{"compound": "TiCaF5", "space_group": "C2/c, no. 15", "system": "Pb-on-Ti substitution (Pb_Ti), 25% Pb", "method": "PBEsol", "total magnetization of the cell [Bohr magnetons]": 2, "maximum site-projected spin moment [Bohr magnetons]": 0.581}
{"compound": "NiCoLa", "space_group": "P-6m2, no. 187", "system": "neutral N interstitial defect (N_i), 24-atom cell, from the pure elements", "method": "HSE06", "remark": "doubtful: it includes the strain energy of another functional's geometry", "defect formation enthalpy ΔHf [eV]": -5.7}
{"compound": "Ba2LaSbO6", "space_group": "C2/m", "method": "DD-r²SCANH", "calculated width of the largest electronic gap close to EF [eV]": 6.919, "calculated ε(lowest unoccupied) − ε(highest occupied) [eV]": 6.919}
{"compound": "KO3Br", "space_group": "R3m", "system": "(11-20) surface, 5.9 Å film", "method": "PBEsol", "surface formation energy [J m-2]": 0.2}